Calculated properties

Au$_{4}$La$_{3}$Sr (P4/mmm, #123) / r²SCAN / interband ε2 (0.5 eV) 57 / interband ε2 (0.75 eV) 28 / interband ε2 (1 eV) 24 / interband ε2 (1.25 eV) 15 / interband ε2 (1.5 eV) 14 / interband ε2 (2 eV) 13
LaCuZn2 (F-43m) / r²SCAN / interband ε2 (0.5 eV) 50 / interband ε2 (0.75 eV) 35 / interband ε2 (1 eV) 28 / interband ε2 (1.25 eV) 36 / interband ε2 (1.5 eV) 43 / interband ε2 (2 eV) 20
AlPdMgBa (R3m, #160) / r²SCAN / interband ε2 (3 eV) 6.2 / interband ε2 (5 eV) 3.5
ZrHfCSb (P6$_{3}$mc, #186) / r²SCAN / interband ε2 (3 eV) 12 / interband ε2 (5 eV) 12
Rh$_{5}$Y$_{4}$La (P4/mmm, #123) / r²SCAN / interband ε2 (3 eV) 11 / interband ε2 (5 eV) 9.3
GaIn$_{8}$Mg$_{2}$ (P4/mmm, #123) / r²SCAN / interband ε2 (3 eV) 5.3 / interband ε2 (5 eV) 1.1
SnPd$_{2}$Ba (Pmmn, #59) / r²SCAN / interband ε2 (3 eV) 6.6 / interband ε2 (5 eV) 5.2
Sn$_{2}$Ni$_{4}$SrBa (P$\bar{6}$m2, #187) / r²SCAN / interband ε2 (0.5 eV) 6.7 / interband ε2 (0.75 eV) 6.7 / interband ε2 (1 eV) 12 / interband ε2 (1.25 eV) 14 / interband ε2 (1.5 eV) 12 / interband ε2 (2 eV) 11
AlZnAg$_{5}$ (Cmcm, #63) / r²SCAN / interband ε2 (3 eV) 6.8 / interband ε2 (5 eV) 3.3
Cu$_{2}$Sr$_{3}$Si$_{4}$ (C2/m, #12) / r²SCAN / interband ε2 (0.5 eV) 13 / interband ε2 (0.75 eV) 22 / interband ε2 (1 eV) 13 / interband ε2 (1.25 eV) 11 / interband ε2 (1.5 eV) 10 / interband ε2 (2 eV) 11
Ga$_{9}$Rh$_{2}$La (P6/mmm, #191) / r²SCAN / interband ε2 (0.5 eV) 38 / interband ε2 (0.75 eV) 27 / interband ε2 (1 eV) 32 / interband ε2 (1.25 eV) 36 / interband ε2 (1.5 eV) 46 / interband ε2 (2 eV) 37
RhYP (I4$_{1}$md, #109) / r²SCAN / interband ε2 (0.5 eV) 46 / interband ε2 (0.75 eV) 23 / interband ε2 (1 eV) 26 / interband ε2 (1.25 eV) 21 / interband ε2 (1.5 eV) 27 / interband ε2 (2 eV) 16
LaCu4Al2 (I4/mmm) / r²SCAN / interband ε2 (3 eV) 15 / interband ε2 (5 eV) 7.7
Au$_{2}$Y$_{3}$La (Pmc2$_{1}$, #26) / r²SCAN / interband ε2 (0.5 eV) 49 / interband ε2 (0.75 eV) 30 / interband ε2 (1 eV) 31 / interband ε2 (1.25 eV) 29 / interband ε2 (1.5 eV) 25 / interband ε2 (2 eV) 17
AmCuSe$_{2}$ (P3m1, #156) / r²SCAN / interband ε2 (0.5 eV) 8.4 / interband ε2 (0.75 eV) 7.0 / interband ε2 (1 eV) 3.6 / interband ε2 (1.25 eV) 7.3 / interband ε2 (1.5 eV) 4.8 / interband ε2 (2 eV) 3.6
GaCoTa (P$\bar{6}$2m, #189) / r²SCAN / interband ε2 (3 eV) 24 / interband ε2 (5 eV) 11